Calculated properties

Al3Hf in I4/mmm, free-standing 0.47 nm diameter [100] nanowire, D022 structure, 4 atoms per repeat, as Al3Hf by RPBE on rescaled r2SCAN geometries (remark: not checked against measurements) => energy per atom relative to the bulk crystal at 0 K 1.672 eV per atom, excess energy per unit nominal surface area at 0 K 1.80 J/m2
amorphous In-Ga-Zn oxide (In:Ga:Zn = 2:1:1), Ga atom (neighbours O at 1.79, 1.86, 1.87 and 1.92 Å; nearest metal In at 3.02 Å; 3.35 Å from the defect) at interstitial H (charge +1; as a hydroxyl; nearest metals Ga at 2.4 Å, Ga at 2.6 Å, Ga at 2.8 Å, In at 3.1 Å and Zn at 3.1 Å) by r²SCAN (remark: not checked against measurements; a learned potential made the glass; without the cell's charged background, about 0.2 eV higher per unit of positive charge; with the core hole its sign may differ) => initial-state contribution to the Ga 1s binding energy shift from the average over Ga atoms in the defect-free film 0.09 eV, Ga 1s binding energy shift in the initial-state approximation, relative to the same atom without the defect 0.19 eV
initially bare 4H-SiC(11-20), after adsorbing 7.5 HCl per nm², removal of one surface atom as SiCl(g), 1.07 nm² cell by r2SCAN+rVV10 (remark: not checked against measurements; an upper bound) => E_rem, lowest value among the sites found, any ligands sourced from the surface 8.71 eV
amorphous In-Ga-Zn-O (In:Ga:Zn = 2:1:3), O atom (bonded to 1 In, 1 Ga and 2 Zn at 1.86 to 2.25 Å), melt-quench model no. 6, without defects by LAK on r2SCAN geometries (remark: such values missed their lab check; a learned potential made the glass) => ¹⁷O C_Q -2.39 MHz
α-cristobalite SiO2(101) slab with single (Q3) silanols at a coverage of 4.9 nm⁻², Cl atom (in Cl3HTa; bonded to Ta; Cl-Ta 2.25 Å) of the adsorbed product of the step O-TaCl4* + SiH4 → O-TaHCl3* + SiH3Cl (earlier: TaCl5 binds at O-H and loses Cl as HCl), surface coverage 0.61 nm⁻² by r2SCAN ΔSCF on r2SCAN+rVV10 geometries (remark: not checked against measurements; the product may have lower forms) => Cl 2p3/2 binding energy shift with respect to the mean Cl bonded to Ta in the free TaCl5 molecule (5 atoms) -0.28 eV, initial-state contribution to the Cl 2p3/2 core-level shift relative to Cl bonded to Ta in gaseous TaCl5, a mean over 5 such atoms 0.19 eV, screening-induced part of the Cl 2p3/2 core-level shift relative to the average of 5 Cl atoms bonded to Ta in free TaCl5 molecules -0.47 eV
amorphous ternary oxide containing indium and zinc in a mole ratio of 1 to 2, O atom (neighbours Zn at 1.92 Å (which has 4 O), In at 2.08 Å (5 O), Zn at 2.14 Å (4 O), In at 2.20 Å (6 O)), quenched structure 2, no defects, broadening of 1 eV, energy axis shifted so the ZnO peak matches experiment by LAK with a full core hole on r2SCAN geometries (remark: not checked against measurements; a learned potential made the glass) => O K-edge XAS peak cross-section (1st of 4 peaks) 1.00 Mb, σ_peak (O K-edge, 2nd of 4 peaks) 0.77 Mb, O K-edge absorption cross section at the 3rd of 4 peaks 0.70 Mb, O K-edge absorption cross section at the 4th of 4 peaks 0.55 Mb
antipolar orthorhombic (Pbca) Hf0.5Zr0.5O2 with Gd on 12.5% of the cation sites and compensating vacancies on 3.12% of the O sites, clamped to the polar phase's (001) plane at +2% biaxial strain, in its own lowest orientation, one quasi-random Hf14Zr14Gd4O62 cell by r2SCAN+rVV10 => cell volume normalised by the number of cation sites 34.88 Å^3, mean in-plane stress (tensile positive) 5.7 GPa
O monomer on Au(111) by RPBE (remark: not checked against measurements) => adatom binding energy relative to the free atom (negative = bound) -2.809 eV
complex of one oxygen vacancy and 2 fluorine atoms near the a-SiO2/a-InGaZnO4 interface, distance from interface 2 into the amorphous InGaZnO4: 0.7 Å by HSE06 (remark: one site in one model; a lower structure may be missing; its depth differs with its charge; not checked against measurements) => Eb (positive = bound) vs. 2 isolated interstitial F atoms 3.8 Å into a-SiO2, EF at the VBM of a-InGaZnO4 3.68 eV
Co1 Si2 in Fm-3m, Ir diffusion by exchange with a vacancy, begun from Ir on an Si site and an Si vacancy, lowest pair configuration with Ir relocated to an Co site by RPBE on r2SCAN geometries (remark: not checked against measurements; the host rearranges differently round the pair and the lone vacancy) => impurity–vacancy binding energy (positive if attractive) 0.53 eV
Mg at the (11-24)[1-100] symmetric tilt grain boundary of hcp Ru, 0.65 nm² per solute atom by PBEsol (remark: only its sign in r2SCAN was checked against measurements) => change in ideal work of separation per segregant atom, Rice-Wang thermodynamic model, segregant at its most favourable site on either fracture surface (negative if embrittling) -1.73 eV
La on the Zr sublattice at the 180° domain boundary on (010) in polar orthorhombic ZrO2 (Pca2_1, No. 29), DW type: tetragonal pattern conserved with no polar-layer offset, charge: -1, defect position in nonpolar parent cell: (0, 0, 0), DW area per defect: 54 Å², DW motion: O stays in its cation tetrahedron by LDA on r2SCAN+rVV10 geometries (remark: not checked against measurements; the wall slides freely from some places; uncorrected for its images' field, which can attract the wall; may be far too low, as this method favours a form midway through the step) => easier-direction activation barrier for a domain-wall step across the defect 0.230 eV, energy barrier for the DW to step through the point defect, hard direction of motion 0.283 eV
adsorbed Al(CH3CH(CH2)CH3) fragment on the mixed Al–Ru-terminated (110) facet of RuAl by optB88-vdW//rev-vdW-DF2 (remark: the same calculation in rev-vdW-DF2 missed its lab check) => formation energy relative to Al(s), CH4(g) and H2(g) 0.72 eV
(100) silicon with a 2×1 dimer reconstruction and every dimer atom singly Cl-terminated, etch step Cl2(g) → Cl (on the site's neighbour Si and the site's own Sn) + Cl (on the site's own Sn), with the surface's Si-Sn (the named bond) parted (the first reaction of Cl2 near the Sn-Si back bond of (*Si)2SnCl2; once the site has reacted with 1 Cl2; Sn in place of the reacting Si atom), 1.18 nm² supercell by transition-state theory on rev-vdW-DF2//r2SCAN+rVV10 (remark: r2SCAN+rVV10 missed its lab check on barriers; a higher saddle may lie on the way; another bond may react more easily; includes the strain of a crowded layer) => log₁₀[r(1 Torr, 25 °C)/s⁻¹] for reaction from the gas phase (r per free site) -8.2, log₁₀[r(1 Torr, 250 °C)/s⁻¹] for reaction from the gas phase (r per free site) -3.7, log₁₀[r(1 Torr, 600 °C)/s⁻¹] for reaction from the gas phase (r per free site) -1.1, log10(k/s⁻¹) for barrier crossing from the adsorbed state at 25 °C -2.2, log10(k/s⁻¹) for barrier crossing from the adsorbed state at 250 °C 3.8, log10(k/s⁻¹) for barrier crossing from the adsorbed state at 600 °C 7.0
gaseous GaMe2(CH2SiMe3), name: dimethyl(trimethylsilylmethyl)gallium by binary-encounter-Bethe (BEB) theory on G0W0 levels//ωB97X-D3(BJ) (remark: not checked against measurements) => rate coefficient for ionization by electron impact (Maxwell–Boltzmann distribution, k_BT_e = 2 eV) 6.4e-16 m³/s, rate coefficient for ionization by electron impact (Maxwell–Boltzmann distribution, k_BT_e = 3 eV) 5.4e-15 m³/s, rate coefficient for ionization by electron impact (Maxwell–Boltzmann distribution, k_BT_e = 5 eV) 3.6e-14 m³/s, rate coefficient for ionization by electron impact (Maxwell–Boltzmann distribution, k_BT_e = 10 eV) 1.9e-13 m³/s
amorphous ternary oxide containing gallium and zinc in a mole ratio of 1 to 1, O atom (bonded to 1 Ga and 2 Zn at 1.84 to 1.95 Å), melt-quench model no. 5, without defects by LAK on r2SCAN geometries (remark: such values missed their lab check; a learned potential made the glass) => ¹⁷O C_Q 4.97 MHz
monoclinic HfO2 in P2_1/c, Zr-Nb pair (Zr(Hf)–Nb(Hf)), charge -1, spin 1, about C1 symmetry, nucleus: Zr with 7 O at 1.99 to 2.28 Å, part of the defect, 3.92 Å from the atom with the most spin by PBEsol on HSE06 geometries (remark: not checked against measurements) => ⁹¹Zr quadrupole coupling constant CQ -30.3 MHz
grain boundary diffusion of Nb along the Σ5 (310)[001] symmetric tilt grain boundary in fcc Rh by RPBE (remark: the same calculation in r2SCAN missed its lab check; may depend on the cell's width) => Q ∥ [001] (incl. any defect formation) 1.49 eV, activation energy difference relative to bulk diffusion, along the easiest direction -1.94 eV, activation energy in the easiest direction minus the bulk value, plus the segregation energy -2.14 eV
O monomer on Mg(0001) by RPBE (remark: not checked against measurements) => adatom binding energy relative to the free atom (negative = bound) -6.947 eV
cyclo[CCCH2CH2CCH(O)CH2CH2] adsorbed on Ir(100) by rev-vdW-DF2 => smallest bond length between O of the adsorbate and Ir of the surface 2.08 Å, smallest bond length between C of the adsorbate and Ir of the surface 2.05 Å, oxygen–carbon bond length in the adsorbate 1.44 Å, r_max(C–C), adsorbate-internal bonds 1.57 Å
vacant O site in amorphous In–Ga–Zn oxide (In:Ga:Zn = 5:1:6), average over sites by HSE06 (relaxed in HSE06) + transition-state theory with r2SCAN prefactors (remark: a learned potential made the glass; not checked against measurements; leaves out hops that are too fast for the theory, which lowers the mean) => log₁₀ Γv (Γv in s⁻¹), minimum-barrier vacancy hop, charge +2, T = 250 °C 7.8, log₁₀ Γv (Γv in s⁻¹), minimum-barrier vacancy hop, charge +2, T = 400 °C 8.9
TS1 (aqueous In–As cleavage by OH⁻, In(OH)2(H2O)-AsH2 cluster model of InAs), no further explicit waters, etchant at 1 mol/L, hydrolysis; at this point: In-O forms and In-As breaks by B3LYP-D4/C-PCM => indium–arsenic separation along the bond to the leaving group 3.744 Å, magnitude of the imaginary wavenumber 55 1/cm, In···O distance for the bond being formed 2.240 Å, attack angle relative to the bond to the leaving group 59 deg
N1 Nb1 in P-6m2, Zn diffusion by exchange with a vacancy, substitutional on the N site, paired with a N vacancy, chemical potentials limited by the elemental phases or spontaneous vacancy formation, competing compounds neglected by RPBE on r2SCAN geometries (remark: the same calculation in r2SCAN missed its lab check; diffusion in real samples may be far faster) => Q with thermal equilibrium vacancies (Nb-rich limit) 3.95 eV, Q with thermal equilibrium vacancies (N-rich limit) 5.86 eV
bare β-Ga2O3(010), surface Ga atom (bonded to 3 O, and to N of the adsorbate; level with the adsorbate-free surface's top heavy atom) beside the adsorbed product of the step NH3 → NH2* + H* (NH3 dissociates at a bond to H), coverage 0.73 per nm² by r2SCAN+rVV10 (remark: the surface is metastable, as it has a lower form; the product may have lower forms) => smallest bonded Ga–O distance 1.77 Å, maximum Ga–O bond length 1.88 Å, Ga(surface)-N(adsorbate) bond distance 2.01 Å